Simulation summary

| Compound | Space group | Functional | Result |
|---|---|---|---|
| Ti₂YLaO₆ | Pm, No. 6 | PBEsol | density of states within about 0.2 eV of the Fermi level 0.315 states/eV per atom; spin polarisation near the Fermi level 93.83 %; largest spin moment on one atom 0.792 μB |
| CoNiSi2P2 | R3m | PBE | density of states within about 0.2 eV of the Fermi level 0.436 states/eV per atom |